DFT results

Compound  Space group  Method  Remark  Result
MgBe₂P₂  #164  r2SCAN+rVV10  -  formation energy -0.58 eV/atom
RbCu₃O₂  #164  r²SCAN  without LO-TO splitting  highest zone-center phonon 631 cm-1